- W6RhPt (P4/mmm), Au substituting for Pt, 1 in 4: DFT (PBEsol) lattice parameter along the a axis 3.947 Å, unit cell dimension c 7.877 Å, average distance from the dopant site to its 12 nearest neighbors 2.810 Å, lattice volume change on a per-atom basis 0.262 %
- MnIrB2P2 (P1): DFT (PBEsol) lattice parameter along the a axis 3.223 Å, b-axis lattice constant 4.154 Å, unit cell dimension c 5.343 Å
- Sb₃GaSe₄Te₂, neutral antimony antisite on the tellurium site (site 2 of 2) in a sheet, 20-atom supercell, referenced to the pure elements: PBE+D3(BJ) (remark: doubtful: it includes the strain energy of another functional's geometry) formation energy E_f 1.15 eV
- PtCo₃GeSi₃ (R3): r2SCAN meta-GGA (remark: doubtful: the average over energy may be far from the value at the Fermi level itself, and can even change the other way) electronic DOS in a window of about ±0.4 eV centered on the Fermi energy 0.359 states/eV per atom